hybrid DFT (HSE06) run on monoclinic ZrO2, N_i, total magnetic moment 0 μB for q = -1 and 1 μB for q = -2 (remark: a lower electronic state was found; one charge is never the lowest (negative U); one vibration describes it poorly; from an extrapolated curve; such values missed their lab check) finished: Huang–Rhys factor for lattice relaxation after the charge-state change -1 → -2, evaluated in charge state -2 = 84
DD-r2SCAN run on InGaZnO4 in #10, Si_Ga-N_O pair, cation-ordered model, O sublattice site surrounded by 2 Ga + 2 Zn at 2.03 Å on average, spin moment 0 μB at charge +2 and 1 μB at charge +1, higher-energy local minimum at charge +2 (remark: a lower electronic state was found; one vibration describes it poorly; from an extrapolated curve; such values missed their lab check) finished: Huang–Rhys factor for lattice relaxation after the charge-state change +2 → +1, evaluated in charge state +1 = 140
DFT (r2SCAN) run on alpha-quartz SiO2 in #154, P_Si-P_Si pair, M_tot = 1 μ_B at q = -1, M_tot = 0 μ_B at q = -2, metastable state at q = -2 (remark: one charge is never the lowest (negative U); it has rearranged away from the named sites; one vibration describes it poorly; such values missed their lab check) finished: Huang–Rhys factor for lattice relaxation after the charge-state change -2 → -1, evaluated in charge state -1 = 89, effective phonon energy ħΩ in charge state -1, along the -1/-2 configuration coordinate = 21 meV, Huang–Rhys factor for lattice relaxation after the charge-state change -1 → -2, evaluated in charge state -2 = 65, effective phonon energy ħΩ in charge state -2, along the -1/-2 configuration coordinate = 29 meV, emission FWHM at 0 K for hole capture in charge state -2 = 0.53 eV
DFT (r2SCAN) run on zinc blende GaAs in #216, v_As-Sn_Ga pair, M_tot = 1 μ_B at q = +1, M_tot = 0 μ_B at q = 0, metastable state at q = +1 (remark: one charge is never the lowest (negative U); one vibration describes it poorly; from an extrapolated curve; such values missed their lab check) finished: Huang–Rhys factor for lattice relaxation after the charge-state change 0 → +1, evaluated in charge state +1 = 43
DD-r2SCAN run on β-Ga2O3 in #12, v_O-Li_Ga pair, with the O site 3-coordinated by Ga (⟨d⟩ = 1.91 Å) and the Ga site 6-coordinated by O (⟨d⟩ = 2.00 Å), net spin moment 1 μ_B at q = -1, 0 μ_B at q = -2, q = -2 metastable (remark: one charge is never the lowest (negative U); one vibration describes it poorly; such values missed their lab check) finished: Huang–Rhys factor for lattice relaxation after the charge-state change -2 → -1, evaluated in charge state -1 = 71, effective phonon energy ħΩ in charge state -1, along the -1/-2 configuration coordinate = 26 meV, Huang–Rhys factor for lattice relaxation after the charge-state change -1 → -2, evaluated in charge state -2 = 51, effective phonon energy ħΩ in charge state -2, along the -1/-2 configuration coordinate = 23 meV
hybrid DFT (HSE06) run on cubic InP in #216, P_i, total magnetic moment 0 μB for q = +1 and 1 μB for q = 0 (remark: one vibration describes it poorly; such values missed their lab check) finished: Huang–Rhys factor for lattice relaxation after the charge-state change 0 → +1, evaluated in charge state +1 = 56, effective phonon energy ħΩ in charge state +1, along the +1/0 configuration coordinate = 14 meV, effective phonon energy ħΩ in charge state 0, along the +1/0 configuration coordinate = 13 meV
hybrid DFT (HSE06) run on zincite (ZnO), P_O, total magnetic moment 0 μB for q = +7 and 1 μB for q = +6 (remark: it has rearranged away from the named sites; the same atoms are lower as another defect; an unsure charge correction; one vibration describes it poorly; from an extrapolated curve; such values missed their lab check) finished: Huang–Rhys factor for lattice relaxation after the charge-state change +7 → +6, evaluated in charge state +6 = 48
hybrid DFT (HSE06) run on monoclinic HfO2 in P21/c, Si on Hf's site next to Si on Hf's site, net spin 0 μB at charge 0 and 1 μB at charge -1 (remark: one charge is never the lowest (negative U); one vibration describes it poorly; from an extrapolated curve; such values missed their lab check) finished: Huang–Rhys factor for lattice relaxation after the charge-state change 0 → -1, evaluated in charge state -1 = 76
HISS run on B1 MgO, Pt_Mg, total magnetic moment 1 μB for q = -1 and 0 μB for q = -2 (remark: one vibration describes it poorly; such values missed their lab check) finished: Huang–Rhys factor for lattice relaxation after the charge-state change -2 → -1, evaluated in charge state -1 = 130, effective phonon energy ħΩ in charge state -1, along the -1/-2 configuration coordinate = 16 meV, Huang–Rhys factor for lattice relaxation after the charge-state change -1 → -2, evaluated in charge state -2 = 99, effective phonon energy ħΩ in charge state -2, along the -1/-2 configuration coordinate = 19 meV
hybrid DFT (HSE06) run on 4H-SiC in P63mc, P on C's site next to interstitial H, on the quasi-cubic site of C, net spin 0 μB at charge +2 and 1 μB at charge +1, in a metastable form at charge +1 (remark: one charge is never the lowest (negative U); it has rearranged away from the named sites; the pair isn't bound at some charges; one vibration describes it poorly; such values missed their lab check) finished: Huang–Rhys factor for lattice relaxation after the charge-state change +1 → +2, evaluated in charge state +2 = 7.9, effective phonon energy ħΩ in charge state +2, along the +2/+1 configuration coordinate = 49 meV, effective phonon energy ħΩ in charge state +1, along the +2/+1 configuration coordinate = 55 meV, emission FWHM at 0 K for hole capture in charge state +1 = 0.31 eV
HISS run on tetragonal SrTiO3 in #140, Au_Ti, total magnetic moment 1 μB for q = -2 and 0 μB for q = -3 (remark: one charge is never the lowest (negative U); one vibration describes it poorly; depends on the cell's size; may include a distortion of the host itself; such values missed their lab check) finished: Huang–Rhys factor for lattice relaxation after the charge-state change -3 → -2, evaluated in charge state -2 = 90, effective phonon energy ħΩ in charge state -2, along the -2/-3 configuration coordinate = 17 meV, Huang–Rhys factor for lattice relaxation after the charge-state change -2 → -3, evaluated in charge state -3 = 92, effective phonon energy ħΩ in charge state -3, along the -2/-3 configuration coordinate = 19 meV, emission FWHM at 0 K for hole capture in charge state -3 = 0.43 eV
DFT (r2SCAN) run on beta-Si3N4 in P63/m, Ge on Si's site next to P on Si's site, net spin 1 μB at charge 0 and 0 μB at charge -1, in a metastable form at charge 0 (remark: one charge is never the lowest (negative U); it has rearranged away from the named sites; one vibration describes it poorly; such values missed their lab check) finished: Huang–Rhys factor for lattice relaxation after the charge-state change -1 → 0, evaluated in charge state 0 = 25, effective phonon energy ħΩ in charge state 0, along the 0/-1 configuration coordinate = 64 meV, Huang–Rhys factor for lattice relaxation after the charge-state change 0 → -1, evaluated in charge state -1 = 64, effective phonon energy ħΩ in charge state -1, along the 0/-1 configuration coordinate = 44 meV, emission FWHM at 0 K for hole capture in charge state -1 = 0.43 eV
DFT (r2SCAN) run on hexagonal La2O3 in P-3m1, Ti on La's site, net spin 1 μB at charge 0 and 0 μB at charge -1, in a metastable form at charge 0 (remark: the spin is unsure; one vibration describes it poorly; such values missed their lab check) finished: Huang–Rhys factor for lattice relaxation after the charge-state change -1 → 0, evaluated in charge state 0 = 37, effective phonon energy ħΩ in charge state 0, along the 0/-1 configuration coordinate = 23 meV, effective phonon energy ħΩ in charge state -1, along the 0/-1 configuration coordinate = 17 meV
HISS run on zinc blende GaP in #216, v_P, total magnetic moment 0 μB for q = +1 and 1 μB for q = 0 (remark: one charge is never the lowest (negative U); one vibration describes it poorly; such values missed their lab check) finished: Huang–Rhys factor for lattice relaxation after the charge-state change 0 → +1, evaluated in charge state +1 = 50, effective phonon energy ħΩ in charge state +1, along the +1/0 configuration coordinate = 10 meV, Huang–Rhys factor for lattice relaxation after the charge-state change +1 → 0, evaluated in charge state 0 = 35, effective phonon energy ħΩ in charge state 0, along the +1/0 configuration coordinate = 10 meV, PL FWHM (0 K, electron capture, initial charge +1) = 0.11 eV, emission FWHM at 0 K for hole capture in charge state 0 = 0.15 eV